Y3Sc3RhPbSi (space group P-6) (-3.6% equibiaxial strain in (0001)) was studied in GGA-PBEsol, where its energy relative to the unstrained cell equals 20.17 meV/atom and its mean in-plane stress, positive in tension equals -3.776 GPa.